DFT results

β-BaZrP2O8
functional: SevenNet-l3i5 (machine-learned potential)
V/N: 15.8 Å^3/atom

trigonal Ti2Si3C5 (space group #156)
functional: GGA-PBEsol
effective mass of electrons: 0.86 m_0

monoclinic Pt3S4Te2 (space group #12)
functional: rev-vdW-DF2
V/N: 22.3 Å^3/atom

ZnGa2GeO6 (space group P-3m1)
functional: rVV10
elastic tensor component C44: 27.27 GPa
isotropic Poisson ratio (VRH): 0.286